According to r²SCAN, ordered Pt₂Ge₀.₂Si₀.₈(110) surface (C2/m, monoclinic) (10.7 Å slab) has a γ_surf of 1.99 J m-2.